Simulation summary

α-cristobalite SiO2(101) with 4.9 single silanols per nm², band of the Hf-Cl stretch of Cl bonded to Hf (mixed with the Hf-O stretch of OH bonded to Hf and Sn; one mode per cell) at the reacting site after the step Sn-O-H* + HfCl4 → Sn-O-HfCl3* + HCl (earlier: SnCl4 binds at O-H and loses Cl as HCl, then H2O replaces the grafted group's Cl with OH, releasing HCl (three times)), 1.6 nm² cell | GGA-PBEsol (remark: such values missed their lab check in r2SCAN+rVV10; the product may have lower forms; less sure, as it couples to atoms that were held) | wave number (harmonic): 388 1/cm